{"formula": "Ca5In3", "sg": "P-62m, hexagonal", "xc": "r2SCAN meta-GGA", "indium electric field gradient (V_zz) [×10²¹ V/m²]": -12.5, "In quadrupolar asymmetry parameter η_Q": 0.97, "modulus of the indium nuclear quadrupole coupling e²Qq/h [MHz]": 233, "position of the highest-frequency peak in the indium NQR spectrum [MHz]": 35.6}
{"formula": "Ag2FeGeSe4", "sg": "Pmn21, orthorhombic", "xc": "r2SCAN meta-GGA", "dE_g/dP [meV/GPa]": 37.0, "calculated hydrostatic deformation potential of the gap (dE_g/dlnV) [eV]": -1.94, "calculated volume deformation potential of the minimum direct band gap [eV]": -2.12, "relative change in magnetic moment per unit volumetric strain, (dM/M)/(dV/V)": 0.14, "bulk modulus B [GPa]": 52.5}